According to HSE06 on r²SCAN geometries, an O atom (bonded to 1 Ga and 2 Zn; to 1 Ga and 3 Zn without the defect; 3.14 Å from the defect) at an O vacancy (charge 0; the missing O was bonded to 1 Ga and 3 Zn; nearest metals Zn at 1.4 Å, Zn at 1.8 Å, Zn at 2.1 Å, Ga at 2.2 Å and Ga at 3.5 Å) in amorphous ternary oxide containing gallium and zinc in a mole ratio of 1 to 1 (remark: such values missed their lab check; a learned potential made the glass) has a NQCC C_Q for ¹⁷O of 4.03 MHz.